According to r²SCAN with half a core hole, an O atom (neighbours Ga at 1.93 Å (which has 6 O), Ga at 1.95 Å (5 O), In at 2.18 Å (5 O)) in amorphous InGaZnO4 cooled from the melt at 270 K/ps (melt-quench model no. 1, without defects, 1 eV smearing, energy calibration from the experimental ZnO peak position) (remark: not checked against measurements; a learned potential made the glass) has a maximum cross-section σ_max of the 1st of 4 O K-edge absorption peaks of 0.72 Mb, a X-ray absorption cross-section σ at the 2nd of 4 O K-edge peaks of 0.91 Mb, an oxygen K-edge X-ray absorption cross section at peak 3 of 4 of 1.13 Mb and a σ_peak (O K-edge, peak 4 of 4) of 0.45 Mb.